Q: What does r2SCAN+rVV10 give for the Wulff shape of polar orthorhombic (Pca21) HfO2 (polar axis c, with water at a chemical potential of -1.5 eV from a free molecule's energy at 0 K, built from the faces (001), (010), (011), (100), (101), (110), (111)) (remark: not checked against measurements)?
A: The area share of the (111) faces is 42 %, the area share of the (100) faces is 11 %, the area share of the (010) faces is 7 %, the area share of the (001) faces is 9 %, the area share of the (110) faces is 17 % and the area share of the (011) faces is 6 %.

Task: estimate the r2SCAN+rVV10 result for the Wulff shape of cubic (fluorite, Fm-3m) CeO2 (with water at a chemical potential of -1.0 eV from a free molecule's energy at 0 K, built from the faces (100), (110), (111)) (remark: not checked against measurements).
Answer: area share of the (111) faces 64 %, area share of the (100) faces 36 % and area share of the (110) faces 0.0 %